Q: What does PBEsol give for RuAg (space group Cmmm, orthorhombic)?
A: The density of states within about 0.2 eV of the Fermi level is 1.331 states/eV per atom, the mean Fermi velocity is 3.593 10⁵ m/s and the largest spin moment on one atom is 0.425 μB.